Computed values

Crystal & System & Theory & Remark & Result \\
\hline
clean Mo(110) & band of the in-plane vibration of H bonded to three Mo (mixed with the up-and-down vibration of H bonded to three Mo; 2 modes per cell) at the reacting site before the step SiH3* → SiH2* + H* (earlier: SiH4 dissociates at its bond to H), 1.1 nm² supercell & rev-vdW-DF2 & not checked against measurements & infrared intensity (per cell, field normal to the surface) 0.1 km/mol \\
amorphous In-Ga-Zn oxide (In:Ga:Zn = 10:1:1) & In atom (bonded to 6 O at 2.08 to 2.33 Å), defect-free, quenched sample 5 & r²SCAN with semicore states & such values missed their lab check, which had only other elements; a learned potential made the glass & quadrupole coupling C_Q of ¹¹⁵In 110 MHz \\